{"compound": "gas-phase ligand exchange Ir(acac)(cod) + TiCl4 → Ir(cod)Cl + Ti(acac)Cl3", "system": "acac: acetylacetonate, cod: 1,5-cyclooctadiene", "method": "ωB97X-D3(BJ)", "interatomic distance R(Ir-Cl) of the newly created bond in the first product [angstrom]": 2.29, "MBO of the newly formed Ir–Cl bond in product 1": 0.84, "q_Ir (Hirshfeld, product 1) [e]": 0.24, "Ti-O bond length in the second product (bond formed by the reaction) [angstrom]": 1.90, "Mayer's bond order for the new titanium-oxygen bond in the second-listed product": 1.19, "q_Hirshfeld(Ti) in product 2 [e]": 0.46}
{"compound": "the reactant complex of the gas-phase ligand exchange IrCl3 + SiH2I2 → IrCl2I + SiH2ClI", "system": "triplet", "method": "ωB97X-D3(BJ)", "Ir–Cl separation for the bond that undergoes scission in the reaction [angstrom]": 2.27, "MBO of the Ir–Cl bond that breaks in the reaction": 0.93, "Si–I separation for the bond that undergoes scission in the reaction [angstrom]": 2.45, "MBO of the Si–I bond that breaks in the reaction": 1.05, "r_Ir–I (bond formed during the reaction) [angstrom]": 2.82, "MBO of the Ir–I bond that forms in the reaction": 0.41}